* V2FeS4 [Pm]: SCAN+rVV10 (remark: doubtful: it includes the strain energy of another functional's geometry) formation energy referenced to the P63/m phases of V3S4 and Fe3S4 18.78 meV/atom